InGaZnO4 [P2/m], Se on O's site, Ga and Zn ordered in rows, charge +2, on the O site with 2 Ga at 1.90 Å and 2 Zn at 1.99 to 2.34 Å, atom: O with 1 Se at 1.84 Å and 2 In at 2.16 to 2.48 Å, 1.8 Å from the defect by r2SCAN → net Bader charge on O in the ground state -1.12 e, defect-induced change in the Bader charge on oxygen 0.16 e
(101)-oriented α-cristobalite SiO<sub>2</sub> with a single-silanol surface concentration of 4.9 × 10¹⁴ cm⁻², O atom (in a molecule with no bond to the surface; bonded to H and P; donating an H bond to O; one of 2 alike) of intact adsorbed BuPO3H2, coverage 0.61 × 10¹⁴ cm⁻² by r²SCAN on r²SCAN+rVV10 geometries → O Bader charge (ground state) -1.47 e, Bader charge on O in the core-hole state, including the charge of the hole -0.85 e, Bader electron gain ΔN of the adsorbate in response to core ionization (overestimates the transferred charge) 0.10, range (max − min) of O 1s shifts over like atoms in the initial-state approximation 0.21 eV